Simulation summary

Crystal & Symmetry & Theory & Calculated bandgap energy [eV] \\
\hline
Au$_{6}$Pd$_{2}$Sn$_{3}$Sb & Pmm2 & GGA-PBEsol & 0.00 \\